Calculated properties

Q: What does r²SCAN+rVV10 give for the reaction Mg-O + H2O → Mg-OH + H-O of one molecule with one Mg-O bond in amorphous CaMgSi2O6 (at one 2.01 Å bond picked as typical, with the attacked Mg bonded to 6 O, and the leaving O to 1 Si, 2 Mg and 1 Ca at angles of 100°, 110° and 126° to the bond, before the molecule comes) (remark: a learned potential made the glass)?
A: The Bader charge of the attacked Mg is 1.69 e and the Bader charge of the leaving O is -1.63 e.

Task: estimate the r²SCAN+rVV10 result for the reaction Mg-O + H2O → Mg-OH + H-O of one molecule with one Mg-O bond in amorphous MgAl₂O₄ network (at one 2.05 Å bond picked as typical, with the attacked Mg bonded to 5 O, and the leaving O to 3 Al and 1 Mg at angles of 96°, 111° and 114° to the bond, in the product) (remark: a learned potential made the glass; other bonds change too; the attacked bond doesn't fully break).
Answer: Bader charge of the attacked Mg 1.69 e, Bader charge of the leaving O -1.53 e, Bader charge of the molecule's O -1.48 e and Bader charge of the transferred H 0.63 e